| crystal | space group | system | theory | interatomic distance of the Si-Si neighbours stretched most by the load at 10% biaxial strain [Å] | interatomic distance of the Si-Si neighbours stretched most by the load at 12% biaxial strain [Å] | interatomic distance of the Si-Si neighbours stretched most by the load at 14% biaxial strain [Å] | interatomic distance of the Si-Si neighbours stretched most by the load at 16% biaxial strain [Å] | interatomic distance of the Si-Si neighbours stretched most by the load at 18% biaxial strain [Å] | interatomic distance of the Si-Si neighbours stretched most by the load at 20% biaxial strain [Å] |
|---|---|---|---|---|---|---|---|---|---|
| cubic Si | Fd-3m | in biaxial tension in (110), equal strains in the plane, free along its normal | r2SCAN | 2.569 | 2.618 | 2.670 | 2.726 | 2.782 | 2.839 |